Simulation summary

[DFT (r2SCAN)] rhombohedral Cs3Au3Sb2 (R-3m, #166), temperature: 600, carriers: holes, doping: 19: ratio of POP to total scattering rate for holes in the pristine crystal at T = 600 K = 92 %, deformation potential E_def of the valence band = 0.8 eV, ion-clamped dielectric constant passed to AMSET = 7.3
[DFT (r2SCAN)] RbK2P (Fm-3m), temperature: 600, carriers: holes, doping: 21: ratio of POP to total scattering rate for holes in the pristine crystal at T = 600 K = 88 %, deformation potential E_def of the valence band = 1.5 eV, ion-clamped dielectric constant passed to AMSET = 5.3